Simulation summary

crystal  case  functional  mag. moment on the F (atomic spheres, 7.75 fs) [μ_B]  mag. moment on the F (atomic spheres, 16.65 fs) [μ_B]  mag. moment on the F (atomic spheres, 27.15 fs) [μ_B]  mag. moment on the F (atomic spheres, 40.65 fs) [μ_B]  mag. moment on the F (atomic spheres, 55.65 fs) [μ_B]
p(2×2)-reconstructed Ge(100) slab (initially adsorbate-free, tilted dimers) with HF added at an areal density of 1.6 nm⁻²  recoil ejection of F from the surface, outermost F coordinated to 1 Ge of the surface, one run after a 5.227 eV kick straight out along the normal, lateral cell area 1.28 nm², 0 K  r2SCAN molecular dynamics  0.00  0.00  0.34  0.46  0.51